Q: What does r2SCAN give for the recoil ejection of O from the surface of pristine (001) facet of m-WO3 (kick along the outward normal to the O atom, which has 1 O-W bond to the surface and is outermost, 1.08 nm² cell at 0 K) (remark: on a coarse k-mesh that may miss the band edges)?
A: The calculated band gap Eg of the slab prior to recoil is 1.16 eV.